Task: estimate the r2SCAN+rVV10 result for triisobutylaluminium adsorbed on a full inhibitor layer of (dimethylamino)trimethylsilane (bound by SiMe3(NMe2) → SiC5H14N* + ½ H2; 2.0 per nm²), less one molecule per cell, on clean molybdenum (110) surface (1.54 nm² cell).
Answer: shortest aluminum–molybdenum distance, from the molecule to the surface 2.74 angstrom and precursor Al height relative to the top of the undisturbed layer (highest heavy atom) -2.4 angstrom